Calculated properties

* thermal Ru ALD on Ru(10-15) using sequential pulses of (ethylbenzene)(1,3-butadiene)Ru(0), O3 and H2, doses: 10 Pa for 2 s then 100 Pa for 10 s then 100 Pa for 10 s, with 5 s purges, PhEt: ethylbenzene: a mean-field microkinetic model on optB88-vdW//rev-vdW-DF2 (worse than guessing on published processes) (remark: this model missed its lab check; every site acts as a step edge in the model; the precursor already loosens a ligand as it lands; the model has no sink for the precursor's carbon, so any that stays limits growth; self-limited growth; not yet steady; growth that counts as self-limited may still rise with the dose) net Ru loading per cycle at T = 100 °C 2.5 atoms/nm²